{"formula": "NbCoGe", "sg": "F-43m", "xc": "r²SCAN", "vibrational free energy (50 K) [meV/atom]": 41, "vibrational free energy (100 K) [meV/atom]": 39, "vibrational free energy (200 K) [meV/atom]": 27, "vibrational free energy (298 K) [meV/atom]": 5, "vibrational free energy (600 K) [meV/atom]": -105, "vibrational free energy (1000 K) [meV/atom]": -309}